Compound	Symmetry	Case	Functional	Remark	Result
ordered Cd0.75Zn0.25Se	P2_1	+1.5% [001] uniaxial strain	Stillinger-Weber (force field)	-	energy relative to the unstrained cell 1.477 meV/atom; uniaxial stress, positive in tension 1.213 GPa
MgCdZnO3	P3m1	(0001) biaxial strain, ε = +0.5%	PBEsol	-	energy relative to the unstrained cell 0.290 meV/atom; mean in-plane stress, positive in tension 0.708 GPa
ordered Hf0.5Zr0.25Ti0.25O2	I-42m	-0.8% [100] uniaxial strain	PET-OMAD-S (machine-learned potential)	-	energy relative to the unstrained cell 0.643 meV/atom; uniaxial stress, positive in tension -2.372 GPa
21R-SiC	R3m	(0001) biaxial strain, ε = -1%	EDIP (force field)	-	energy relative to the unstrained cell 3.373 meV/atom; mean in-plane stress, positive in tension -5.257 GPa
MgGeN2	P3m1	(0001) biaxial strain, ε = -1.5%	MACE-MPA-0+D3(BJ) (machine-learned potential)	-	energy relative to the unstrained cell 4.949 meV/atom; mean in-plane stress, positive in tension -4.407 GPa
ZnCo2S4	Fd-3m	+2% uniaxial strain along [001]	PET-MAD-S 1.6+D3(BJ) (machine-learned potential)	-	energy relative to the unstrained cell 2.447 meV/atom; uniaxial stress, positive in tension 2.572 GPa
ordered InP0.2As0.4Sb0.4	Cm	-3.6% equibiaxial strain in (010), other strain components zero	PBEsol	doubtful	energy relative to the unstrained cell 31.96 meV/atom
ordered Na0.5Li0.5S	P3m1	(0001) biaxial strain, ε = +1.5%	PBEsol+D3	-	energy relative to the unstrained cell 2.174 meV/atom; mean in-plane stress, positive in tension 1.210 GPa
FePtNi2	R-3m	+0.5% [0001] uniaxial strain	SevenNet-l3i5 (machine-learned potential)	-	energy relative to the unstrained cell 0.270 meV/atom; uniaxial stress, positive in tension 1.365 GPa
inverse perovskite Ba3PbO	-	-2.4% equibiaxial strain in (001), other strain components zero	MACE-MPA-0 (machine-learned potential)	-	energy relative to the unstrained cell 11.19 meV/atom; mean in-plane stress, positive in tension -2.373 GPa
TiCoIrAl	Pmmm	-1% biaxial strain in the (010) plane	PBE	doubtful	energy relative to the unstrained cell 3.272 meV/atom
HfPtS4	P2/m	(100) biaxial strain, ε = +1.5%	CHGNet 0.3.0+D3(BJ) (machine-learned potential)	doubtful: it relaxed to a cell whose proportions differ from the given one's by over 8%	energy relative to the unstrained cell 2.657 meV/atom; mean in-plane stress, positive in tension 1.379 GPa
CrN	I4/mmm	ε = -2.4% along [110], all other strain components zero	revPBE	doubtful: it includes the strain energy of another functional's geometry	energy relative to the unstrained cell 18.08 meV/atom
orthorhombic tridymite (SiO2)	C222_1	(001) biaxial strain, ε = -0.75%	Vashishta (force field)	-	energy relative to the unstrained cell 0.342 meV/atom; mean in-plane stress, positive in tension -0.511 GPa
Ag4CuInSn2	Pm	(010) biaxial strain, ε = -2%	r2SCAN	doubtful	energy relative to the unstrained cell 4.496 meV/atom
ordered W0.75Mo0.25Se2	Pmm2	+2% equibiaxial strain in (010), other strain components zero	CHGNet 0.3.0+D3(BJ) (machine-learned potential)	-	energy relative to the unstrained cell 9.919 meV/atom; mean in-plane stress, positive in tension 3.868 GPa